We ran r2SCAN+rVV10 on an unsupported (001) nanosheet comprising 6 cationic layers of orthorhombic Pca21-HfO<sub>2</sub> (zirconium substituted for hafnium in the surface cation layer on the positive polar side, 1 per 52 Å² (1×2) cell, each cell with 2 OH⁻ added on the positive side and 2 H⁺ on the negative, polar axis along c) (remark: not checked against measurements) and found that its layer-resolved mean bond-vector change on doping, cation layer 1 from the positive polar surface is 0.03 Å, its layer-resolved mean bond-vector change on doping, cation layer 2 from the positive polar surface is 0.02 Å, its layer-resolved mean bond-vector change on doping, cation layer 3 from the positive polar surface is 0.01 Å, its layer-resolved mean bond-vector change on doping, cation layer 4 from the positive polar surface is 0.00 Å, its layer-resolved mean bond-vector change on doping, cation layer 5 from the positive polar surface is 0.00 Å and its layer-resolved mean bond-vector change on doping, cation layer 6 from the positive polar surface is 0.00 Å.

We ran r2SCAN+rVV10 on a free-standing (001) film of 6 cation layers cut from antipolar orthorhombic (Pbca) Hf0.5Zr0.5O2 (indexed on a 10.0 × 5.2 × 5.1 Å cell, Hf and Zr in alternate planes, bare, doped with 1 Si for Hf per 53 Å² cell, dopants in the outermost cation layer) (remark: not checked against measurements) and found that its layer-resolved mean bond-vector change on doping, cation layer 1 from the dopant side is 0.72 Å, its layer-resolved mean bond-vector change on doping, cation layer 2 from the dopant side is 0.20 Å, its layer-resolved mean bond-vector change on doping, cation layer 3 from the dopant side is 0.09 Å, its layer-resolved mean bond-vector change on doping, cation layer 4 from the dopant side is 0.04 Å, its layer-resolved mean bond-vector change on doping, cation layer 5 from the dopant side is 0.01 Å and its layer-resolved mean bond-vector change on doping, cation layer 6 from the dopant side is 0.01 Å.

When a slab model of the monoclinic Hf<sub>0.5</sub>Zr<sub>0.5</sub>O<sub>2</sub> (-111) surface (P21/c, free-standing, 6 cation layers) (Hf and Zr in alternate planes, with 2 H2O taken up on each face, doped with 2 Gd for Hf and 1 O vacancy per 44 Å² cell, dopants in the second cation layer at the face with the higher vacuum level before doping) is calculated with r2SCAN+rVV10 (remark: not checked against measurements; sensitive to the arrangement of H), the mean Δ bond vector, doped vs undoped, cation layer 1 from the face with the higher undoped vacuum level is 0.49 Å, the mean Δ bond vector, doped vs undoped, cation layer 2 from the face with the higher undoped vacuum level is 0.48 Å, the mean Δ bond vector, doped vs undoped, cation layer 3 from the face with the higher undoped vacuum level is 0.20 Å, the mean Δ bond vector, doped vs undoped, cation layer 4 from the face with the higher undoped vacuum level is 0.10 Å, the mean Δ bond vector, doped vs undoped, cation layer 5 from the face with the higher undoped vacuum level is 0.05 Å and the mean Δ bond vector, doped vs undoped, cation layer 6 from the face with the higher undoped vacuum level is 0.04 Å.

We ran r2SCAN+rVV10 on a free-standing (101)-oriented anatase TiO<sub>2</sub> film (I41/amd, 6 cation layers thick) ((2×1) surface supercell, unpassivated, 1 Ba_Ti + 1 V_O per 39 Å², dopants in the central layers) (remark: not checked against measurements) and found that its mean doping-induced bond-vector change in cation layer 1 from the surface, averaged over both faces is 0.03 Å, its mean doping-induced bond-vector change in cation layer 2 from the surface, averaged over both faces is 0.09 Å and its mean doping-induced bond-vector change in cation layer 3 from the surface, averaged over both faces is 0.54 Å.

When a free-standing (-111) film of 6 cation layers cut from monoclinic (P21/c) Hf0.5Zr0.5O2 (Hf and Zr in alternate planes, bare, doped with 2 Dy for Hf and 1 O vacancy per 44 Å² cell, dopants in the middle layers) is calculated with r2SCAN+rVV10 (remark: not checked against measurements), the mean doping-induced bond-vector change in cation layer 1 from the surface, averaged over both faces is 0.06 Å, the mean doping-induced bond-vector change in cation layer 2 from the surface, averaged over both faces is 0.09 Å and the mean doping-induced bond-vector change in cation layer 3 from the surface, averaged over both faces is 0.31 Å.